{"formula": "PbGe7", "sg": "I-42m", "xc": "r2SCAN+SOC", "density of states within about 0.2 eV of the Fermi level [states/eV per atom]": 0.023}
{"formula": "NiAl", "sg": "P63/mmc, #194", "xc": "DFT-PBEsol", "density of states within about 0.2 eV of the Fermi level [states/eV per atom]": 0.361, "mean Fermi velocity [10⁵ m/s]": 7.221}
{"formula": "PdSn", "sg": "Cmcm, #63", "xc": "DFT-PBEsol", "density of states within about 0.2 eV of the Fermi level [states/eV per atom]": 0.383, "mean Fermi velocity [10⁵ m/s]": 7.526}
{"formula": "Au3Zn2Al", "sg": "Cmmm, #65", "case": "7.5 GPa", "xc": "DFT (LDA)", "density of states within about 0.2 eV of the Fermi level [states/eV per atom]": 0.211}
{"formula": "Ta3NbW2Ru2", "sg": "Pmm2, #25", "xc": "DFT-PBEsol", "density of states within about 0.2 eV of the Fermi level [states/eV per atom]": 0.454, "shear modulus (Hill average) [GPa]": 107.9, "Young's modulus (Hill average) [GPa]": 285.1, "Poisson's ratio (Hill average)": 0.321, "longitudinal speed of sound in a polycrystal [km/s]": 5.120, "transverse speed of sound in a polycrystal [km/s]": 2.627}
{"formula": "Ta3Mo", "sg": "Cmcm", "case": "on the lattice of V3Mo", "xc": "DFT-PBEsol", "density of states within about 0.2 eV of the Fermi level [states/eV per atom]": 0.704}
{"formula": "Ti3Ir2Ga3", "sg": "P-62m, #189", "xc": "v2-sregTM", "density of states within about 0.2 eV of the Fermi level [states/eV per atom]": 0.374}
{"formula": "Pd4Se", "sg": "P-421c, #114", "case": "uniaxially strained by +2.4% along [001]", "xc": "DFT-PBEsol", "density of states within about 0.2 eV of the Fermi level [states/eV per atom]": 0.455, "energy relative to the unstrained cell [meV/atom]": 2.191, "uniaxial stress, positive in tension [GPa]": 1.788}